Calculated properties

| Formula | Symmetry | System | Functional | Result |
|---|---|---|---|---|
| Ba2Pt6GaGe | #166 | - | HSE | mean density of states in a window of roughly ±0.4 eV centred on EF 0.326 states/eV per atom |
| Fe2Al3Si | Fd-3m | Sn substituting for Fe, 1 in 8 | r²SCAN | mean density of states in a window of roughly ±0.4 eV centred on EF 0.464 states/eV per atom |
| famatinite-type Cu3AsSe4 | - | Co_As defect, site fraction 1/4 | GGA-PBEsol | mean density of states in a window of roughly ±0.4 eV centred on EF 0.471 states/eV per atom; electron spin polarization in an energy window around EF 0.16 %; total spin moment per cell 0.747 μ_B; highest spin magnetic moment among all atomic sites 0.737 μ_B |
| ScZrTiAl | #129 | - | r²SCAN+SOC | mean density of states in a window of roughly ±0.4 eV centred on EF 0.965 states/eV per atom |
| ScCo4Al | #216 | Ni_Co defect, site fraction 1/16 | GGA-PBEsol | mean density of states in a window of roughly ±0.4 eV centred on EF 1.193 states/eV per atom; electron spin polarization in an energy window around EF -39.65 %; total spin moment per cell 11.58 μ_B; highest spin magnetic moment among all atomic sites 0.920 μ_B |
| Ti5Mo3C2N2 | C2 | B substituting for C (next to 3 Mo and 3 Ti), 1 in 6 | DFT-LDA | mean density of states in a window of roughly ±0.4 eV centred on EF 0.630 states/eV per atom |
| Nb3Si2 | P4/mbm | Sn substituting for Nb (4-fold site), 1 in 18 | TPSS | mean density of states in a window of roughly ±0.4 eV centred on EF 0.534 states/eV per atom |
| TiMo2Al8 | #8 | Mg_Ti defect, site fraction 1/5 | TM | mean density of states in a window of roughly ±0.4 eV centred on EF 0.410 states/eV per atom |